Within rev-vdW-DF2, AlBr₂* dissociation to AlBr* + Br* on the (110) face of the γ phase of TiAl, Al-terminated is found to have an Al-Br bond length in the transition state (breaking bond) of 3.27 Å, a transition-state imaginary-mode wavenumber with immobile slab atoms, sign dropped of 43 cm^-1, a Bader charge on the adsorbate in the transition state (net) of -1.02 e and a ZPE(TS) − ZPE(reactant state) of -0.01 eV.